First-principles data

Experiment gives unstrained Li2PbGeS4 (tetragonal, I-42m) a band gap of 2.41 eV. Li₂PbGeS₄ in I4̄2m, no. 121 ([001] axis strained uniaxially by -1.2%) was studied in DFT-HSE06, where its theoretical band-gap energy equals 3.08 eV.

Experimentally, unstrained GaTe (C2/m) has a band gap of 1.66 eV (298 K). GaTe in R3̄m, no. 166 (lattice parameters set to GaSe values) was studied in rev-vdW-DF2, where its theoretical band-gap energy equals 0.00 eV.

Hf₅Co in P4/mmm, no. 123 was studied in DFT-HSE06, where its theoretical band-gap energy equals 0.00 eV.

FeZn2Cu in P4/mmm was studied in DFT-PBEsol, where its theoretical band-gap energy equals 0.00 eV.

BiScO2S in P4mm was studied in DFT-HSE06, where its theoretical band-gap energy equals 2.54 eV.

Within DD-r2SCANH, K₂Na₂GeO₄ in C2/m, no. 12 is found to have a theoretical band-gap energy of 3.59 eV.

Pt₂CuAl in P4mm, no. 99 was studied in DFT (LDA), where its theoretical band-gap energy equals 0.00 eV.

Within RS-DDH, Sr3CaO4 in Pm-3m (+1% uniaxial strain along [001]) is found to have a theoretical band-gap energy of 5.61 eV.